Compound & Space group & Case & Functional & Remark & Result & experiment \\
\hline
β-LiAl & Fd-3m & - & r2SCAN & - & shear modulus μ 41 GPa; Young's modulus E 97 GPa & - \\
ZnCrF$_{5}$ (zinc chromium fluoride) & P-1 & - & r2SCAN+U & - & mean atomic volume 12 Å3/atom & - \\
Ca$_{2}$Pb$_{3}$O$_{8}$ (calcium lead oxide) & C2/m & - & r2SCAN & - & lightest principal electron mass 0.36 m_e; maximum directional electron effective mass 0.42 m_e; energy of the next band above the CBM at the same k-point, relative to the CBM 2.38 eV; smallest splitting between the lowest and next conduction bands near the conduction band minimum 2.27 eV; energy separation between the CBM and the opposite-spin conduction band edge 0.00 eV; smallest principal effective mass of holes 2.23 m_e & - \\
Ru2Ge3 & Pbcn & - & DD-r2SCANH with spin-orbit coupling & - & bandgap difference (lowest direct − fundamental, DD-r2SCANH) 0.00 eV & - \\
ZnIn$_{2}$SnO$_{6}$ (zinc indium tin oxide) & Ibca & - & r2SCANh & without LO-TO splitting & highest Γ-point phonon frequency 681 cm⁻¹ & - \\
Zn$_{2}$GeSe$_{4}$ & I-4 & - & r2SCAN+rVV10 & - & shear modulus μ 28 GPa; Young's modulus E 70 GPa & - \\
Ba$_{2}$CaCoCr$_{2}$F$_{14}$ & C2/c & - & r2SCAN+U & the magnetic order is undecided & net magnetization 0.1 μB/atom & - \\
AgIn$_{2}$AsS$_{2}$ & I-4m2 & - & r2SCAN+rVV10 & - & κ$_{L}$ along the highest-κ direction at room temperature (r2SCAN, BTE) 1.80 W m⁻¹ K⁻¹ & - \\
intermetallic Sr$_{3}$Ag$_{4}$Ga$_{4}$(110) slab & Immm & - & r2SCAN & - & specific surface energy 0.8 J/m2 & - \\
MgBeSn2As4 & I-4 & - & B3LYP & - & ion-clamped dielectric constant 10.75; min ω$_{opt}$(Γ) 81 cm⁻¹; highest Γ-point phonon frequency including LO–TO splitting 462 cm⁻¹ & - \\
intermetallic Ca$_{2}$Pd$_{3}$ & R-3m & - & r2SCAN+rVV10 & - & ρ$_{calc}$ 6.34 g/cc; energy above the convex hull of competing phases 186 meV per atom; cohesive energy E$_{c}$ 4.04 eV per atom; total density of states (TDOS) at E$_{F}$ 0.48 per eV per atom & - \\
CrSnAsO$_{6}$ & P4$_{2}$nm & temperature: 300, mass of: Sn, mass: 63.5 & Boltzmann equation in the hybrid HSE06, with Sn's mass set to 63.5 & - & average fractional linewidth Γ/ω at room temperature from the HSE06 phonon BTE with a fictitious mass for one atomic species 0.70 %; coherence fraction κ$_{C}$/κ$_{L}$ at room temperature (HSE06 phonon BTE, one element's mass changed) 1.22 %; relative contribution of four-phonon processes to the scattering of heat-carrying modes at room temperature, from the HSE06 Boltzmann transport equation with the atomic mass of one element modified 2.4 %; MFP above which phonons carry half of the heat at room temperature (HSE06 Boltzmann transport, mass of one element altered) 103.1 nm & - \\
intermetallic NbMo & Cmmm & - & r2SCAN & - & mean atomic volume 17 Å3/atom & - \\
Li7Nb8O24 & P1 & - & HSE06 & - & computed E$_{g}$ 2.3 eV & - \\
thenardite-type Ag$_{2}$SO$_{4}$ & - & - & r2SCAN+rVV10 & - & net magnetization 0.0 μB/atom & - \\
ScZr$_{5}$N$_{4}$ (scandium zirconium nitride) & C2/m & (11-2)-oriented surface & r2SCAN & - & work function 3.1 eV & - \\
alpha-FeP$_{4}$ & - & - & r2SCAN & - & κ$_{L}$ along the highest-κ direction at room temperature (r2SCAN, BTE) 37.97 W m⁻¹ K⁻¹ & - \\
ordered HgTe$_{0.25}$S$_{0.75}$ & I-42m & carriers: holes, per-atom: 0.1 & r2SCAN & - & r2SCAN T$_{c}$ for p-type doping of 0.1 holes per atom 0.0 K; anisotropic T$_{c}$ at a doping of 0.1 holes per atom (r2SCAN) 0.0 K; EPC constant λ at a p-type doping level of 0.1 holes/atom (r2SCAN) 0.27; Allen–Dynes log-average phonon frequency (0.1 holes/atom, r2SCAN) 5.6 meV & - \\
intermetallic Y$_{2}$Al$_{2}$Sn$_{3}$ & C2/m & - & PBEsol & - & average linear CTE at room temperature from full quasi-harmonic PBEsol calculations 15.4 10⁻⁶/K; PBEsol share of the thermal expansion from γ > 0 modes offset by γ < 0 modes at room temperature 0.00 % & - \\
zinc-blende AlAs & F-43m & - & r2SCAN & - & K$_{0}$ 76 GPa & bulk modulus = 77 GPa (zincblende) \\
SrLaMnSbO$_{6}$ & Pc & - & r2SCAN+U & - & ΔH$_{f}$ -2.7 eV per atom & - \\
Bi$_{2}$In$_{2}$Te$_{5}$ (bismuth indium telluride) & P-3m1 & - & r2SCAN & - & mean imaginary relative permittivity ε″ due to interband transitions in the 800–2500 nm range 28.2; average C$_{abs}$/V of a small sphere in water (λ = 700–1350 nm) 3.4 μm² per μm³; average C$_{abs}$/V of a small sphere in water (λ = 400–700 nm) 10.6 μm² per μm³ & - \\
NiSeO4 & Cmcm & (112) surface & r2SCAN+U & - & specific surface energy 0.6 J/m2 & - \\
coesite (SiO2) & C2/c & - & time-dependent r2SCAN & - & main EELS peak energy (TDDFT) 24.9 eV & - \\
FeCo & R-3m & (01-12) surface & r2SCAN & - & specific surface energy 2.3 J/m2 & - \\
intermetallic Ca$_{3}$Ni$_{2}$Sn$_{7}$ & Cmmm & - & r2SCAN+rVV10 & - & mean atomic volume 24 Å3/atom & - \\
Ba$_{6}$HfO$_{8}$ (barium hafnium oxide) & Fm-3m & - & PBE0 & - & computed direct band gap 4.57 eV; ρ$_{calc}$ 6.05 g/cc; energy above the convex hull of competing phases 52 meV per atom & - \\
Li5MoO5 & C2/m & - & r2SCAN & - & mean atomic volume 9 Å3/atom & - \\
triclinic CaSi$_{2}$O$_{5}$ & - & - & Boltzmann equation in r2SCAN & - & Wigner coherence term as a fraction of the total lattice thermal conductivity at room temperature (r2SCAN, Boltzmann transport) 10.90 %; κ$_{L}$ anisotropy (max/min) at room temperature from the r²SCAN phonon BTE 2.10; minimum principal component of κ$_{ph}$(300 K) from the BTE at the r²SCAN level 4.20 W m⁻¹ K⁻¹; average frequency-normalised phonon broadening at room temperature at the r2SCAN level 1.3 %; average lattice thermal conductivity at room temperature from the Boltzmann transport equation with r2SCAN 6.72 W m⁻¹ K⁻¹ & - \\
Sn$_{4}$P$_{3}$ (tin phosphide) & R-3m & - & the Boltzmann equation for a metal (on r2SCAN's electron-phonon coupling, with PBEsol's spin-orbit correction) & - & electronic mean free path ℓ at room temperature from r²SCAN, with any spin–orbit coupling correction included 9.2 nm; resistivity due to electron-phonon scattering at room temperature 24.11 μΩ-cm; r2SCAN resistivity of a square wire of width 8 nm at room temperature, including any spin-orbit correction 37.2 μΩ-cm; Drude relaxation time at room temperature (r2SCAN, with any spin-orbit correction) 9.3 fs; r2SCAN electrical resistivity anisotropy ratio (max/min, including any SOC correction) 2.00; phonon-limited resistivity at room temperature along the most conductive direction (r2SCAN, with any spin-orbit correction) 20.10 μΩ-cm & - \\
ZnNb$_{3}$Se$_{6}$ (zinc niobium selenide) & P6$_{3}$22 & - & r2SCAN & - & ρ$_{calc}$ 6.56 g/cc; energy above the convex hull of competing phases 40 meV per atom; cohesive energy E$_{c}$ 4.55 eV per atom; total density of states (TDOS) at E$_{F}$ 0.36 per eV per atom & - \\
Ta$_{2}$O$_{2}$(Se$_{2}$O$_{5}$)(SeO$_{3}$)$_{2}$(010) slab & Pc & - & r2SCAN+rVV10 & - & specific surface energy 0.7 J/m2 & - \\